{"compound": "Mn1 Te4 Zr1", "space_group": "No. 164", "method": "r²SCAN+rVV10", "N(E) within ~0.2 eV of EF [states/eV per atom]": 0.403, "spin polarization near the Fermi level [%]": 55.61, "maximum local spin moment [Bohr magnetons]": 3.629}
{"compound": "C2H6N10S2", "space_group": "No. 2", "method": "LDA", "calculated Eg (direct) [eV]": 2.321}